Simulation summary

Calculations on vanadium at the magnesium position in MgO (charge q = 0, 2S = 3) with HSE yield an on-site force constant of V (in any direction) of 18.5 eV/Å².
With GGA-PBEsol, we obtain for V on Zn's site in wurtzite ZnO (space group P63mc) (charge +3) an on-site force constant of V (softest direction) of 40.8 eV/Å², an on-site force constant of V (intermediate direction) of 42.5 eV/Å² and an on-site force constant of V (stiffest direction) of 42.5 eV/Å².
With r²SCAN, we obtain for substitutional vanadium in Si (charge state -1, 2 unpaired electrons) an on-site force constant of V (in any direction) of 12.2 eV/Å².
Calculations on vanadium at the indium position in bixbyite In₂O₃ (space group Ia-3) (+2 charge state, on the C2 indium site) with HSE yield an on-site force constant of V (softest direction) of 27.2 eV/Å², an on-site force constant of V (intermediate direction) of 31.6 eV/Å² and an on-site force constant of V (stiffest direction) of 35.0 eV/Å².
Calculations on substitutional vanadium in C (space group Fd-3m) (charge state -1, 2 unpaired electrons) with GGA-PBEsol (remark: from a small supercell, whose images affect the defect strongly) yield an on-site force constant of V (in any direction) of 36.4 eV/Å².
Calculations on vanadium at the aluminum position in AlAs (charge q = 0, 2S = 2) with r²SCAN yield an on-site force constant of V (in any direction) of 11.5 eV/Å².
Calculations on vanadium at the tin position in cassiterite (SnO₂) (charge state +1) with HSE (remark: rough, as an atom is too loosely held to be harmonic) yield an on-site force constant of V (softest direction) of 15.0 eV/Å², an on-site force constant of V (intermediate direction) of 15.3 eV/Å² and an on-site force constant of V (stiffest direction) of 25.7 eV/Å².